Computed values

r2SCAN+rVV10 gives Ge1 I4 O12 in P-1 a 4s orbital population per Ge atom (occupied states) of 0.6, a VBM-referenced center of mass of the occupied Ge 4s partial DOS of -8.77 eV, a 4p orbital population per Ge atom (occupied states) of 1.0, a VBM-referenced center of mass of the occupied Ge 4p partial DOS of -5.67 eV, a 5p orbital population per I atom (occupied states) of 2.2 and a VBM-referenced center of mass of the occupied I 5p partial DOS of -5.27 eV.
r²SCAN gives La5 Mg1 in P-62m a 5d orbital population per La atom (occupied states) of 2.4, a normalized first moment of the occupied La 5d projected density of states about EF of -0.93 eV, a 4f orbital population per La atom (occupied states) of 0.1 and a normalized first moment of the occupied La 4f projected density of states about EF of -0.57 eV.
r2SCAN+rVV10 gives CsZr6CI14 in Cmce a 5p orbital population per Cs atom (occupied states) of 6.0, a VBM-referenced center of mass of the occupied Cs 5p partial DOS of -9.65 eV, a 4d orbital population per Zr atom (occupied states) of 3.0, a VBM-referenced center of mass of the occupied Zr 4d partial DOS of -3.20 eV, a 2p orbital population per C atom (occupied states) of 3.3 and a VBM-referenced center of mass of the occupied C 2p partial DOS of -4.05 eV.
r²SCAN predicts that ScSn in Pnma has a 3d orbital population per Sc atom (occupied states) of 1.9, a normalized first moment of the occupied Sc 3d projected density of states about EF of -1.55 eV, a 5s orbital population per Sn atom (occupied states) of 1.4, a normalized first moment of the occupied Sn 5s projected density of states about EF of -7.83 eV, a 5p orbital population per Sn atom (occupied states) of 3.1 and a normalized first moment of the occupied Sn 5p projected density of states about EF of -2.76 eV.
r²SCAN gives Cr2 Np1 Si2 in I4/mmm a 6d orbital population per Np atom (occupied states) of 2.7, a normalized first moment of the occupied Np 6d projected density of states about EF of -2.83 eV, a 5f orbital population per Np atom (occupied states) of 4.0, a normalized first moment of the occupied Np 5f projected density of states about EF of -1.10 eV, a 3d orbital population per Cr atom (occupied states) of 5.0 and a normalized first moment of the occupied Cr 3d projected density of states about EF of -2.06 eV.
r2SCAN+U predicts that Co2 O24 P6 Ti3 W1 in R3 has a 3p orbital population per P atom (occupied states) of 1.0, a VBM-referenced center of mass of the occupied P 3p partial DOS of -7.63 eV, a 2p orbital population per O atom (occupied states) of 5.0 and a VBM-referenced center of mass of the occupied O 2p partial DOS of -5.40 eV.
r2SCAN+rVV10 predicts that Ba3Au4Sb4 in Immm has a 5p orbital population per Sb atom (occupied states) of 4.0 and a normalized first moment of the occupied Sb 5p projected density of states about EF of -2.83 eV.
r²SCAN predicts that PdAl4Si in R-3m has a 4d orbital population per Pd atom (occupied states) of 9.3, a normalized first moment of the occupied Pd 4d projected density of states about EF of -4.74 eV, a 3p orbital population per Al atom (occupied states) of 2.0, a normalized first moment of the occupied Al 3p projected density of states about EF of -4.03 eV, a 3p orbital population per Si atom (occupied states) of 3.1 and a normalized first moment of the occupied Si 3p projected density of states about EF of -4.22 eV.
r2SCAN+rVV10 predicts that RbCuAu2S2 in C2/m has a 4p orbital population per Rb atom (occupied states) of 6.0, a VBM-referenced center of mass of the occupied Rb 4p partial DOS of -11.40 eV, a 3d orbital population per Cu atom (occupied states) of 9.7, a VBM-referenced center of mass of the occupied Cu 3d partial DOS of -2.34 eV, a 5d orbital population per Au atom (occupied states) of 9.6 and a VBM-referenced center of mass of the occupied Au 5d partial DOS of -4.10 eV.
r²SCAN predicts that O1 Ti4 in Pmmm has a 3d orbital population per Ti atom (occupied states) of 2.9, a normalized first moment of the occupied Ti 3d projected density of states about EF of -1.49 eV, a 2p orbital population per O atom (occupied states) of 4.9 and a normalized first moment of the occupied O 2p projected density of states about EF of -7.45 eV.
r²SCAN predicts that In1 Ti3 Zn2 in P4/mmm has a 5p orbital population per In atom (occupied states) of 2.5 and a normalized first moment of the occupied In 5p projected density of states about EF of -3.37 eV.
r²SCAN gives Hf2Pd3CuAl2 in P3m1 a 5d orbital population per Hf atom (occupied states) of 2.9, a normalized first moment of the occupied Hf 5d projected density of states about EF of -2.67 eV, a 4d orbital population per Pd atom (occupied states) of 9.2, a normalized first moment of the occupied Pd 4d projected density of states about EF of -4.10 eV, a 3d orbital population per Cu atom (occupied states) of 9.6 and a normalized first moment of the occupied Cu 3d projected density of states about EF of -3.61 eV.